According to GAM, PtGeS (P2$_{1}$3, No. 198) has a ΔE$_{f}$ of -0.3 eV atom⁻¹. According to r²SCAN, ordered BaMg$_{0.5}$Cd$_{0.5}$ZnSe$_{3}$ (C2/m, No. 12) (-0.8% biaxial strain in the (010) plane) has a unit-cell parameter a of 13.94 Å, a cell length b of 4.173 Å, a c lattice constant of 10.61 Å, a mass density of 5.471 g/cm^3, a mean nearest-neighbour distance of 2.650 Å and a shortest Zn–neighbor distance in the first coordination shell of 2.429 Å. According to GGA-PBEsol, BeCdSe$_{2}$ (C2, No. 5) has a mean high-frequency relative permittivity of 7.010 and a long-wavelength refractive index n$_{∞}$ averaged over polarisation directions of 2.648. At the GGA-PBEsol level, MoMn$_{2}$Al (Fm-3m, No. 225) (-1.5% biaxial strain in the (001) plane) shows a density of electronic states g(E) within roughly 0.2 eV on either side of the Fermi level of 0.798 states/eV per atom, an average Fermi velocity of 2.478 10⁵ m/s, a spin polarization near E$_{F}$ of -65.13 %, a largest atomic spin magnetic moment of 0.623 μ_B, a total energy per atom referenced to zero strain of 7.016 meV per atom and a mean in-plane normal stress in the tension-positive convention of -6.028 GPa. According to GGA-PBEsol, Pb$_{6}$S$_{3}$Se$_{2}$Te (P3m1, No. 156) has a harmonic average of the effective mass of holes over crystal directions of 0.402 mₑ, a C11 of 49.38 GPa, a C12 of 52.12 GPa, a C13 of 15.00 GPa and a C33 of 102.8 GPa. According to HSE06, Ti$_{2}$CuPd$_{5}$ (I4/mmm, No. 139) has a density of electronic states g(E) within roughly 0.4 eV on either side of the Fermi level of 0.247 states/eV per atom, a spin polarization near E$_{F}$ of 64.97 % and a largest atomic spin magnetic moment of 0.718 μ_B. At the HSE06 level, ordered BeS$_{0.2}$Se$_{0.8}$ (R3m, No. 160) (remark: doubtful: it includes the strain energy of another functional's geometry) shows a ΔE$_{f}$ of -1.0 eV atom⁻¹. At the PET-OMAD-S (machine-learned potential) level, Zr2Ta2Pt (I4/mmm) shows a bulk modulus of 154 GPa. In experiments on unstrained MnCo2Al (Fm-3m), the saturation moment per atom is 1 μB. According to PBEsol+SOC, full-Heusler MnCo$_{2}$Al (+2.4% biaxial strain in the (111) plane) has a magnetization M of 1.0 μB/atom. At the HSE06 level, MnOsSi$_{4}$ (P4/mmm, No. 123) shows a volume per atom of 14 Å³/atom. At the r²SCAN level, Ni2PtMn (P4/mmm) (on the lattice of Ni2PtPd) (remark: without LO-TO splitting) shows a highest-frequency Γ mode without LO–TO splitting of 248 cm^-1. At the r²SCAN level, ordered Mg$_{0.4}$Cd$_{0.4}$Zn$_{0.2}$Te (R3m, No. 160) shows an electron effective mass of 0.14 mₑ. According to rVV10, ZrNb2ReS8 (P3m1) (remark: doubtful: two programs disagree under rVV10) has a magnetization M of 0.1 μB/atom. According to PBE0, Ag$_{2}$ZnSiTe$_{4}$ (I-42m, No. 121) has a calculated E$_{g}$^dir of 1.524 eV. At the rVV10 level, β-GaSe (-1% biaxial strain in the (10-10) plane) shows a total energy per atom referenced to zero strain of 1.121 meV per atom and a mean in-plane normal stress in the tension-positive convention of -0.724 GPa. At the GGA-PBEsol level, Sc$_{4}$YAl$_{3}$N$_{8}$ (R3m, No. 160) shows a bulk modulus of 217 GPa.